{"formula": "interstitial O near the interface of HfO2/SiO2 on Si0.75Ge0.25(001) strained to Si", "case": "6.6 Å into the Si0.75Ge0.25 from interface 4, the lower (001) face of Si0.75Ge0.25 against SiO2, bonded to 2 Si at charge 0", "xc": "HISS", "remark": "one site in one model; shallow levels aren't counted", "charge state stable throughout the band gap of Si0.75Ge0.25 [e]": 0.00}
{"formula": "Ge on Si's site near the interface of SiO2 on Si0.75Ge0.25(001) strained to Si", "case": "3.3 Å from interface 2 in a-SiO2, coordinated by 4 O", "xc": "r²SCAN", "remark": "one site in one model; shallow levels aren't counted", "charge state stable throughout the band gap of Si0.75Ge0.25 [e]": 0.00}